SrCoMoN3 (P21/c) by r2SCAN+rVV10 -> formation enthalpy -0.61 eV atom⁻¹
TiMnAs (P-62m), double counting: fixed, bands: r2scan, kelvin: 600 by r2SCAN+DMFT at 600 K with a fixed double counting -> relative DMFT spectral weight of the magnetic ions at the poorer gap edge (taken as 0 for no gap or a gap set by a wide band) 0.00 %
Gd3Al5O12 (No. 164) by r²SCAN -> spin-spiral energy gain over the lowest collinear state 0.7 meV per magnetic atom, magnitude of the spin-spiral wave vector q 713 ° per nm, spin-spiral period 5 Å, deviation from collinearity of the nearest mutually rotated spins in the spin spiral 60 °
ScCoNi3As4 (No. 156) by r2SCAN+rVV10 -> D_calc 7.12 g/cm3, energy relative to competing phases 78 meV per atom, cohesive energy 4.53 eV atom⁻¹, total density of states (TDOS) at EF 0.56 per eV per atom
Ta2FeB2 (P4/mbm) by r²SCAN -> maximum local magnetic moment 2.19 μ_B, saturation magnetization 0.00 T, magnitude of the spin polarization at the Fermi level 0.00 %, energy of the lowest non-ferromagnetic order relative to the ferromagnetic state -52 meV per magnetic atom
Ca2(C2O4)(O2) (No. 12) by r²SCAN -> calculated smallest direct gap 2.87 eV
Al2B5 (Cmmm) by r²SCAN -> formation enthalpy -0.03 eV atom⁻¹
Pd14Au8Hg20Cd19S14 (No. 115) by r2SCAN+rVV10 -> mean atomic volume 20.9 Å3/atom